Simulation summary

We ran PET-MAD-S 1.6 (machine-learned potential) on a neutral missing radium atom in Ra₂ScWO₆ (space group Fm3̄m) (40-atom supercell, elemental reference states) and found that its formation enthalpy is 3.1 eV.
When a neutral silicon-on-gold antisite in BaAuIn₂Si (space group I4mm) (25-atom supercell, elemental reference states) is calculated with r2SCAN+SOC (remark: doubtful: it includes the strain energy of another functional's geometry), the formation enthalpy is 1.5 eV.